the reaction Hf(CH3O)(MeCp)2(CH3)* → Hf(CH3O)(MeCp)(CH3)* + (MeCp)* on Hf/N-terminated HfN(100) by optB88-vdW//rev-vdW-DF2 (remark: this method puts whole depositions too far uphill) => reaction energy (each species adsorbed separately) -0.91 eV
gaseous Hf(NMe2)2(OiPr), name: bis(dimethylamido)(isopropoxo)hafnium by G0W0@ωB97X-D3(BJ)//ωB97X-D3(BJ) (remark: not checked against measurements) => binding energy of occupied level 1 (counted from the highest, with levels of like energy grouped) 5.7 eV, binding energy of occupied level 2 (counted from the highest, with levels of like energy grouped) 8.1 eV, binding energy of occupied level 3 (counted from the highest, with levels of like energy grouped) 8.4 eV, binding energy of occupied level 4 (counted from the highest, with levels of like energy grouped) 9.9 eV, binding energy of occupied level 5 (counted from the highest, with levels of like energy grouped) 10.3 eV, binding energy of occupied level 6 (counted from the highest, with levels of like energy grouped) 11.2 eV
adsorbed AlCp(N(CH3)2)2 on the Al–Ru-terminated (110) surface of RuAl by optB88-vdW//rev-vdW-DF2 (remark: the same calculation in rev-vdW-DF2 missed its lab check on binding energies; an adsorbate's ring lies on the surface, and has nearly left its metal) => harmonic free energy of adsorption at 10 Pa (200 °C) -2.18 eV, harmonic free energy of adsorption at 10 Pa (300 °C) -1.80 eV, harmonic free energy of adsorption at 10 Pa (400 °C) -1.43 eV
Gd-doped Pbcn HfO2 (6.25 cat.% Gd) with compensating O vacancies on 1.56% of O sites, lattice-matched to the polar phase's (001) plane under -3% biaxial strain, own minimum-energy orientation, cation disorder from a single Hf30Gd2O63 SQS by HSE06 on r²SCAN+rVV10 geometries (remark: not checked against measurements; 4f levels left out) => highest filled level relative to the polar Pca21 film's (aligned at the anions) -0.33 eV, lowest empty level relative to the polar Pca21 film's (aligned at the anions) -0.38 eV